{"formula": "CaCu2GaF8", "sg": "C2/m, #12", "xc": "r2SCAN+U", "E_f [eV per atom]": -2.67}
{"formula": "Ni5CuGa6", "sg": "Cmmm, #65", "xc": "r2SCAN", "E_f [eV per atom]": -0.30}
{"formula": "Sr2Ir3Sb4", "sg": "Fmmm", "xc": "r2SCAN", "E_f [eV per atom]": -0.55}
{"formula": "Tl3At2Br", "sg": "Immm, #71", "xc": "r2SCAN+rVV10", "E_f [eV per atom]": -0.68}
{"formula": "C12H19BiCl2N2", "sg": "P-1, #2", "xc": "r2SCAN+rVV10", "E_f [eV per atom]": -0.17}
{"formula": "K2MgZr2Se6", "sg": "C2/m, #12", "xc": "r2SCAN+rVV10", "E_f [eV per atom]": -1.59}
{"formula": "CaCrP2O7", "sg": "P21/c, #14", "xc": "r2SCAN+U", "E_f [eV per atom]": -2.68}
{"formula": "MgAu2Sn", "sg": "Cmcm, #63", "xc": "r2SCAN", "E_f [eV per atom]": -0.33}
{"formula": "Ti2Sb", "sg": "I4/mmm, #139", "xc": "r2SCAN", "E_f [eV per atom]": -0.49}
{"formula": "K3Ce2YS6", "sg": "C2/m, #12", "xc": "r2SCAN+rVV10", "E_f [eV per atom]": -2.16}
{"formula": "C18H14FN3O2S2", "sg": "P-1, #2", "xc": "r2SCAN+rVV10", "E_f [eV per atom]": -0.11}
{"formula": "Rb2Ac2HfS6", "sg": "C2/m", "xc": "r2SCAN+rVV10", "E_f [eV per atom]": -2.04}
{"formula": "LaTiPd6", "sg": "P4/mmm, #123", "xc": "r2SCAN", "E_f [eV per atom]": -0.71}
{"formula": "Ta3MnRu4", "sg": "Pmmm", "xc": "r2SCAN", "E_f [eV per atom]": -0.42}
{"formula": "TlSc2IO8", "sg": "Cmmm", "xc": "r2SCAN", "E_f [eV per atom]": -1.88}
{"formula": "Rh2PtGa2", "sg": "P-3m1", "xc": "r2SCAN", "E_f [eV per atom]": -0.54}
{"formula": "YPd4AuAl2", "sg": "I4/mmm", "xc": "r2SCAN", "E_f [eV per atom]": -0.92}
{"formula": "RhCuAuIn", "sg": "Pmmm", "xc": "r2SCAN", "E_f [eV per atom]": -0.24}
{"formula": "CsTiCl5", "sg": "Imm2, #44", "xc": "r2SCAN+rVV10", "E_f [eV per atom]": -2.01}
{"formula": "Sc4SnO", "sg": "C2/c, #15", "xc": "r2SCAN", "E_f [eV per atom]": -1.30}
{"formula": "Sr2LaNpP4", "sg": "P2/m, #10", "xc": "r2SCAN+rVV10", "E_f [eV per atom]": -1.38}
{"formula": "Zr2IrGa3", "sg": "P63/mmc, #194", "xc": "r2SCAN", "E_f [eV per atom]": -0.73}
{"formula": "AcPdGa", "sg": "P-6m2", "xc": "r2SCAN", "E_f [eV per atom]": -0.84}
{"formula": "Ni3PdPt", "sg": "C2/m, #12", "xc": "r2SCAN", "E_f [eV per atom]": 0.01}